Formula & Symmetry & Case & Method & Remark & Result \\
\hline
gaseous SeOBr & - & name: bromooxoselenium & ωB97M-V without VV10//ωB97X-D3(BJ) & not checked against measurements & rotationally averaged electronic polarisability in the static limit 8.14 Å3 \\
an isolated pair of neutral Mn atoms & - & lowest electronic state found, spin-unrestricted & scalar-relativistic r2SCAN & - & ⟨S²⟩ value at R = 0.2 Å 0.50; ⟨S²⟩ value at R = 0.25 Å 0.54; ⟨S²⟩ value at R = 0.3 Å 0.35; ⟨S²⟩ value at R = 0.35 Å 0.00; ⟨S²⟩ value at R = 0.4 Å 0.00; ⟨S²⟩ value at R = 0.45 Å 2.02 \\
monoclinic ZrO2 & P21/c & Rh on Zr's site, in its lowest form at each charge & r2SCAN & the supercell may bias an open shell's anisotropy; not checked against measurements & P$_{min}$ (q = 0), lowest principal value of the elastic dipole tensor P$_{ij}$ (P > 0 for expansion) -11.0 eV; median of the three elastic dipole tensor eigenvalues for the defect with charge 0 (positive when the crystal tends to expand) -1.3 eV; elastic dipole tensor, max. principal value (q = 0, > 0 for expansion) 3.6 eV \\
reaction HCl* → Cl* + H* on Si-terminated CoSi2(111) precovered with 16.1 Si per nm² & - & periodic surface cell of 1.12 square nanometres & optB88-vdW//rev-vdW-DF2 & not checked against measurements & reaction energy with each species adsorbed separately -1.52 eV \\
CHCHC* dissociation into CHC* and CH* on Co(0001) & - & - & RPBE//rev-vdW-DF2 & not checked against measurements & reaction energy with each species adsorbed separately -0.01 eV \\
gas-phase reaction [LuMe3]2 → 2 LuMe3 & - & - & a collision-limit estimate on CCSD(T)//PBE0-D3(BJ) & not checked against measurements & log10(k∞,max/s⁻¹) at 200 °C -6.5; log10(k∞,max/s⁻¹) at 300 °C -2.1; log10(k∞,max/s⁻¹) at 400 °C 1.0 \\
clean GaN(10-10) & - & etch step *Ga + *NH2 + HF(g) → *Ga-F + NH3(g) (HF turning NH2 into NH3; once the site has reacted with 2 HF), lateral cell size: 0.99 nm² & transition-state theory on r2SCAN+rVV10 & not checked against measurements; the products lie above the transition state & log₁₀ of the barrier-crossing rate (s⁻¹ per free site) from the gas phase at 250 °C and 1 Torr -3.1; log₁₀ of the barrier-crossing rate (s⁻¹ per free site) from the gas phase at 600 °C and 1 Torr -0.6; log₁₀ of the surface reaction rate constant k (s⁻¹) from the adsorbed state at 25 °C -13.8; log₁₀ of the surface reaction rate constant k (s⁻¹) from the adsorbed state at 250 °C -2.1; log₁₀ of the surface reaction rate constant k (s⁻¹) from the adsorbed state at 600 °C 4.2 \\
rutile GeO$_2$ & - & missing oxygen atom ($\mathrm{v_{O}}$), charge +1, spin 1/2, about C2v symmetry, nucleus: O with 3 Ge at 1.86 to 1.95 Å, 1.86 Å from the atom with the most spin & PBEsol on HSE06 geometries & this charge is never the stable one & ¹⁷O A$_{iso}$ -133 MHz; ¹⁷O dipolar hyperfine coupling T (A∥ = a$_{iso}$ + 2T) -12.9 MHz; eQV_zz/h at the ¹⁷O nucleus 8.89 MHz; spin-up minus spin-down electron count in the atom's Voronoi cell 0.093 electrons \\
interstitial La solute atom in hydrogen-containing amorphous silicon nitride (SiN:H, 20% H) & - & E$_F$ = E$_g$/2 above the VBM & DD-PBE0 on r2SCAN geometries & not checked against measurements; the glass is a bond-switching model; the guest binds to a flaw of the glass in some cells & lowest-energy charge state 1 e \\
monoclinic HfO2 & P21/c & interstitial Ru, charge +3, spin 1/2, about Ci symmetry, nucleus: Hf with 7 O at 2.03 to 2.22 Å, 3.0 Å from the atom with the most spin, mean of 2 alike & PBEsol on HSE06 geometries & hardly checked against measurements for such a metal; the isotropic part lacks core polarization & ¹⁷⁷Hf isotropic hyperfine parameter a$_{iso}$ 10.4 MHz; ¹⁷⁷Hf anisotropic hyperfine parameter b (A∥ = a + 2b) 0.59 MHz \\
the gas-phase ion-pair formation e⁻ + SiF2Br → SiF2⁺ + Br⁻ + e⁻ & - & - & PBE0-D3(BJ)//ωB97X-D3(BJ) & not checked against measurements & 0 K thermochemical limit for the reaction 9.47 eV \\
ZrN & Fm-3m & hydrogen trapped by the zirconium vacancy, H coordinated by 1 N & r2SCAN & rough, from a coarse k-mesh & defect relaxation volume -1.9 Å3 \\
gas-phase protolysis IrCp(CO)2 + HI → IrI(CO)2 + CpH & - & - & transition-state theory with Eckart tunneling on ωB97M-V//ωB97X-D3(BJ) & this method missed its lab check on rates & log10 of the per-collision reaction probability at 100 °C in the high-pressure limit -20.3; log10 of the per-collision reaction probability at 200 °C in the high-pressure limit -16.9; log10 of the per-collision reaction probability at 300 °C in the high-pressure limit -14.7; log10 of the per-collision reaction probability at 400 °C in the high-pressure limit -13.2 \\
rutile TiO2 & P42/mnm & vacancy of Ti, charge -3, spin 1/2, about C1 symmetry, nucleus: O with 2 Ti at 1.98 to 1.99 Å, with the most spin & DD-PBE0 on HSE06 geometries & this charge is never the stable one & ¹⁷O A$_{iso}$ -34.4 MHz; ¹⁷O dipolar hyperfine coupling T (A∥ = a$_{iso}$ + 2T) -119 MHz; eQV_zz/h at the ¹⁷O nucleus -13.4 MHz; spin-up minus spin-down electron count in the atom's Voronoi cell 0.813 electrons \\
hydrogenated amorphous silicon nitride (SiN:H) with 20% H (modelled as Si44N62H26) & - & reaction Si-N + H2S → Si-SH + H-N of one molecule with one Si-N bond, at one 1.79 Å bond picked for a low transition state, with the attacked Si bonded to 1 H and 3 N, and the leaving N to 1 H and 2 Si at angles of 119° and 126° to the bond, in the product & r2SCAN+rVV10 & the glass is a bond-switching model & QTAIM charge of the attacked Si center 2.91 e; AIM charge on the departing nitrogen atom -1.65 e; Bader charge on the S atom of the molecule -0.67 e; net atomic charge of the transferred H from Bader analysis 0.44 e \\
amorphous indium gallium zinc oxide with an atomic ratio of In:Ga:Zn = 1:3:2 & - & O atom (neighbours Ga at 1.82 Å (which has 4 O), Zn at 1.97 Å (4 O), In at 2.09 Å (5 O)), no defects, quench #2, broadening = 1 eV, energy calibrated to expt. ZnO peak & LAK with a full core hole on r2SCAN geometries & not checked against measurements; a learned potential made the glass & O K-edge XAS peak cross-section (1st of 3 peaks) 0.97 Mb; oxygen K-edge photoabsorption cross section at peak 2 of 3 0.78 Mb; peak absorption cross section σ$_{peak}$ at the oxygen K edge (3rd peak out of 3) 0.47 Mb \\
La-substituted polar orthorhombic Hf$_{0.5}$Zr$_{0.5}$O$_2$ with La on 6.25% of cation sites and 1.56% of the O sites vacant to compensate it & - & biaxially strained (0%) (111) film, single Hf$_{15}$Zr$_{15}$La$_2$O$_{63}$ SQS, coherent polarization reversal, O-crossing path through Pbcm (cation planes traversed) & r2SCAN+rVV10 & - & volume per cation site (TS) 33.66 Å3; calculated E$_{gap}$ (at the transition state) 4.0 eV \\
reaction Al(N(CH$_3$)$_2$)F$_2$* → AlF$_2$* + N(CH$_3$)$_2$* on Al/Co-terminated CoAl(110) & - & - & rev-vdW-DF2 & this method puts whole depositions too far uphill & reaction energy with each species adsorbed separately 0.24 eV \\
H_i defect in amorphous In-Zn oxide, cation ratio In:Zn = 1:5 & - & N = 150 atoms, sample 2, E$_F$ − E$_{CBM}$ = 0, with respect to ½H$_2$ & r2SCAN & a learned potential made the glass; not checked against measurements & formation energy at the most stable site in charge state +1 -1.43 eV; defect formation energy at the lowest-energy site (q = -1, only the hydride counted for q = -1) 1.33 eV \\
the gas-phase dissociative ionization e⁻ + Si(CH2tBu)Cl3 → Si(CH2tBu)Cl2 + Cl⁺ + 2 e⁻ & - & - & B2GP-PLYP-D3(BJ)//ωB97X-D3(BJ) & not checked against measurements & 0 K thermochemical limit for the reaction 17.56 eV \\
α-cristobalite SiO$_2$ cut along the (101) plane and hydroxylated to 4.9 Q³ Si–OH groups per nm² & - & etch step (*O)3Si(CF3) + HF(g) → (*O)2SiF(CF3) + *OH (HF breaking the Si-O back bond), lateral cell size: 1.63 nm² & r2SCAN+rVV10 & - & vacuum-aligned HOMO level of the starting slab -8.40 eV; lowest unoccupied orbital energy of the initial slab on the absolute vacuum scale -1.66 eV; change in the slab's outward dipole per simulation cell on going from the unreacted surface to the saddle point -0.06 e Å \\
gas-phase reaction Al(CH2CHCH2)(N(CH3)2)2 → Al(N(CH3)2) + CH3N(CH3)CH2CHCH2 & - & - & optB88-vdW//PBE0-D3(BJ) & not checked against measurements & enthalpy of reaction at 298 K 203.2 kJ/mol \\
gaseous RuO2I2 & - & name: diiododioxoruthenium & binary-encounter-Bethe (BEB) theory on Hartree-Fock orbitals with an ωB97M-V threshold & not checked against measurements; its ionization threshold is unsure; Hartree-Fock's electronic state may differ from DFT's & maximum total electron-impact ionization cross section 15.4 Å²; electron energy at the peak of the ionisation cross section 70 eV \\
single adatom of Mo on the Rh(111) substrate capped with one pseudomorphic Co layer & - & - & transition-state theory on r2SCAN+rVV10 with PBEsol's prefactor & not checked against measurements; a lower route may have been missed; the adatom is metastable, as it's lower once it enters or rearranges the surface; it's partly embedded in the top layer; the added element's arrangement is assumed & jump rate per path along the easiest diffusion direction at 25 °C 0.36 s⁻¹; jump rate per path along the easiest diffusion direction at 100 °C 150 s⁻¹; jump rate per path along the easiest diffusion direction at 250 °C 140000 s⁻¹; jump rate per path along the easiest diffusion direction at 400 °C 6.1e+06 s⁻¹ \\
the gas-phase dissociation IrFCl2 → IrFCl + Cl & - & - & r2SCAN-D4//ωB97X-D3(BJ) & not checked against measurements & energy required to break the bond at T = 0 K 2.77 eV \\
amorphous Ga-Zn oxide (Ga:Zn = 1:1) & - & O atom (bonded to 1 Ga and 2 Zn; 3.83 Å from the defect) at interstitial H (charge +1; as a hydroxyl; nearest metals Ga at 2.4 Å, Ga at 2.6 Å, Zn at 2.6 Å, Zn at 2.6 Å and Zn at 2.6 Å) & r2SCAN & such values missed their lab check; a learned potential made the glass; includes a lasting rearrangement of the glass; the sign means little, as η is near 1 & ¹⁷O quadrupolar coupling constant C_Q 4.72 MHz; electric-field-gradient (EFG) asymmetry η 0.90 \\
gas-phase reaction HN(CH3)2 + cyclo[OSiH2OSiH2OSiH2] → CH3N(CH3)SiH2OSiH2OSiH2OH & - & second reactant: a molecular model of a siloxane ring of three Si; surface modeled: silica & ωB97X-D3(BJ) & - & hydrogen–nitrogen distance across the broken bond in the product 1.84 Å; MBO(H···N) for the cleaved bond in the product 0.07; length of the new hydrogen–oxygen bond in the reaction product 0.99 Å; product Mayer bond order for the newly created H–O bond 0.88; length of the new silicon–nitrogen bond in the reaction product 1.74 Å; product Mayer bond order for the newly created Si–N bond 1.02 \\
amorphous indium gallium zinc oxide with an atomic ratio of In:Ga:Zn = 1:3:6 & - & O atom (bonded to 3 Ga; 2.65 Å from the defect) at interstitial H (charge -1; as H on metal; nearest metals Ga at 1.6 Å, Zn at 2.1 Å, In at 2.7 Å, Zn at 3.2 Å and Ga at 3.3 Å) & r2SCAN & such values missed their lab check; a learned potential made the glass; usually not the lowest form at this charge; includes a lasting rearrangement of the glass & ¹⁷O quadrupolar coupling constant C_Q 5.16 MHz; electric-field-gradient (EFG) asymmetry η 0.50 \\
indium gallium oxide (amorphous, 1 In per 1 Ga) & - & O atom (bonded to 3 Ga at 1.86 to 1.97 Å), pristine structure from quench run 2 & LAK on r2SCAN geometries & such values missed their lab check; a learned potential made the glass & ¹⁷O quadrupolar coupling constant C_Q 4.71 MHz \\
silicon (100)-(2×1) with a single hydrogen on each dimer atom & - & etch step (*Si)2SiF2 + HF(g) + HF(g) → (*Si)SiF3 + *SiH + HF(g) (HF breaking the Si-Si back bond, with a second HF as the proton's relay; once the site has reacted with 1 HF), in-plane supercell area: 1.18 nm2 & r2SCAN+rVV10 & not checked against measurements & coadsorption energy of the two molecules before reaction (negative = bound) -0.71 eV \\
Co-doped tetragonal (P42/nmc) Hf$_{0.5}$Zr$_{0.5}$O$_2$ with Co on 9.38% of cation sites and compensating vacancies on 4.69% of O sites & - & fully relaxed, single Zr$_{15}$Hf$_{14}$Co$_3$O$_{61}$ SQS & LDA & the same calculation in r2SCAN+rVV10 missed its lab check & energy referenced to the polar Pca21 structure -36.7 meV per formula unit \\
carbon adatom on free-standing single-layer 1T-HfS$_2$ & - & - & HSE06 & the same atoms are lower as another defect; such sites, shapes and spins missed their lab check & total spin moment, charge state 0 0.0 μB; nearest-neighbour C–S distance in charge state 0 1.76 Å; q$_{Bader}$(C), charge state 0 -0.91 e \\